Calculated properties

With PBE, we obtain for Pt2CoNi (I-4m2, No. 119) a total magnetic moment per atom of 0.8 μB/atom.
Calculations on HfTi3Si4 (Pmmm, No. 47) with PET-OMAD-S (machine-learned potential) yield a cell volume per atom of 15 Å3/atom.
Calculations on LiCo2 (P63/mmc, No. 194) (spin polarisation off) with PBE (remark: doubtful) yield a DOS near EF (about ±0.4 eV) of 1.581 states/eV per atom.
With r²SCAN, we obtain for Sn3Ge4SeTe6 (Cm, No. 8) a min. Se–1NN distance of 2.599 angstrom and a distance from Se to its farthest first-shell neighbor of 3.334 angstrom.
With PET-MAD-S 1.6 (machine-learned potential), we obtain for ScY2Zn8In (Pmm2, No. 25) (remark: without LO-TO splitting) a highest Γ-point phonon frequency of 235 1/cm.
With PBE, we obtain for TaWMo2Si8 (I-4m2, No. 119) (+3% equibiaxial strain in (001)) an out-of-plane strain normal to (001) of -1.048 %.
With LDA, we obtain for Zr2AgCuSi4 (P-4m2, No. 115) (ε_[110] = +0.5%, uniaxial) a DOS near EF (about ±0.2 eV) of 0.392 states/eV per atom, a strain energy of 0.344 meV atom⁻¹ and a uniaxial stress σ (positive in tension) of 1.269 GPa.
Calculations on a two-dimensional (2D) nanosheet of FeNbS4 with PBE (remark: not the ground state) yield a total magnetic moment per atom of 0.0 μB/atom.